Simulation summary

PBE gives PdPtSbBi [P3m1] an average volume per atom of 23 Å³ per atom.
PET-MAD-S 1.6 (machine-learned potential) predicts that Sc₂LuF₉ [Cmmm, No. 65] has a compression modulus of 89 GPa.
GFN1-xTB (tight binding) gives Bi₃TeSe₂ [P3̄m1, No. 164] (remark: without LO-TO splitting) a highest phonon wavenumber at q = 0 (without LO–TO splitting) of 206 cm⁻¹.
EAM (force field) gives ZrTiCu2 [Amm2] (remark: doubtful: it relaxed to a cell whose proportions differ from the given one's by over 8%; without LO-TO splitting) a highest phonon wavenumber at q = 0 (without LO–TO splitting) of 275 cm⁻¹.
PBE gives RhCu [P63/mmc] (remark: doubtful) a magnetic moment per atom of 0.1 μ_B/atom.
PBEsol gives a free-standing 2D crystal of SnSe (+4.8% biaxial strain in its plane) an EA of 3.7 eV.
rSCAN gives HgNa₂O₂ [I4/mmm, No. 139] (+3.6% shear strain between [100] and [001]) a strain-induced change in total energy of 0.779 meV per atom and a shear stress component of 0.449 GPa.
PBE+D4 gives InAuTe₂ [P6̄m2, No. 187] a calculated E_gap of 0.0 eV.